## Li10AuN3 in P-6m2
r2SCAN+rVV10 results
ΔHf: -0.45 eV atom⁻¹

## NaNbO3 in R3c
r²SCAN results
ΔHf: -2.76 eV atom⁻¹
experiment: NaNbO3 (Pbcm): formation enthalpy -1315.9 kJ/mol, or -2.7277 eV/atom (298 K)

## rhombohedral Zr₃Al₂C₄ in R3̄m
r2SCAN+rVV10 results
ΔHf: -0.70 eV atom⁻¹

## orthorhombic HeAs₂Se₃ in Pmn2₁
r2SCAN+rVV10 results
ΔHf: -0.08 eV atom⁻¹

## monoclinic BaZn₂Cl₆ in P2
r2SCAN+rVV10 results
ΔHf: -1.93 eV atom⁻¹

## CsLi2Re3O12 in R-3c
r²SCAN results
ΔHf: -1.99 eV atom⁻¹

## orthorhombic Cs₄TeS₅ in Pmc2₁
r2SCAN+rVV10 results
ΔHf: -1.01 eV atom⁻¹

## rhombohedral Th₆Si₅Te₃ in R3̄m
r²SCAN results
ΔHf: -1.03 eV atom⁻¹

## monoclinic RuPtSb₄ in Pc, NSP calculation
r²SCAN results
ΔHf: -0.39 eV atom⁻¹

## tetragonal BiTh₂N₂ in I4/mmm
GGA-PBEsol results
ΔHf: -1.56 eV atom⁻¹

## cubic PtBi₂ in Fm3̄m
GGA-PBEsol results
ΔHf: -0.24 eV atom⁻¹

## SrLaAlO4 in I4mm
r²SCAN results
ΔHf: -3.44 eV atom⁻¹

## tetragonal CsPb₂ClF₄ in P4mm
r2SCAN+rVV10 results
ΔHf: -2.49 eV atom⁻¹

## cubic Sr₃PbO₄ in Pm3̄m
r²SCAN results
ΔHf: -2.52 eV atom⁻¹

## tetragonal SrWO₄ in P4/nbm
r²SCAN results
ΔHf: -2.84 eV atom⁻¹
experiment: SrWO4 (I41/a): formation enthalpy -393 kcal/mol (298 K)

## Rb2SrH2F2 in I4/mmm
r2SCAN+rVV10 results
ΔHf: -1.94 eV atom⁻¹

## hexagonal La₂Al₂I in P6₃/mmc
r2SCAN+rVV10 results
ΔHf: -0.93 eV atom⁻¹

## Cu3MgS8 in R-3
r²SCAN results
ΔHf: -0.39 eV atom⁻¹

## CuF2 in Pbca
r²SCAN results
ΔHf: -1.82 eV atom⁻¹
experiment: CuF2 (P21/c): formation enthalpy -542.7 kJ/mol (298 K)

## cubic ScNbTc₄ in F4̄3m
r²SCAN results
ΔHf: -0.19 eV atom⁻¹

## monoclinic MgScO(BO₃) in P2₁/m
r²SCAN results
ΔHf: -3.18 eV atom⁻¹

## hexagonal VNiP in P6̄2m
r²SCAN results
ΔHf: -0.81 eV atom⁻¹

## orthorhombic AgTaS₃ in Cmcm
r2SCAN+rVV10 results
ΔHf: -0.81 eV atom⁻¹

## monoclinic Ni₂SiP₃ in P2₁
GGA-PBEsol results
ΔHf: -0.38 eV atom⁻¹